{"compound": "(11-20) hexagonal BaAgAs surface", "space_group": "P6₃/mmc, No. 194", "system": "film 6.8 angstroms in thickness", "method": "optB88-vdW", "work function [eV]": 3.8}
{"compound": "TaNb3P4", "space_group": "C2", "method": "DFT (PBEsol)", "mean atomic volume [Å3/atom]": 16}
{"compound": "(010) monoclinic CoFe surface", "space_group": "P2₁/m, No. 11", "system": "film 12.0 angstroms in thickness", "method": "PET-OMat-S (machine-learned potential)", "surface formation energy [J/m²]": 2.3}
{"compound": "(100) tetragonal Cd₂ZnTe₃ surface", "space_group": "I-4m2, No. 119", "system": "film 9.1 angstroms in thickness", "method": "PET-MAD-S 1.6+D3(BJ) (machine-learned potential)", "surface formation energy [J/m²]": 0.4}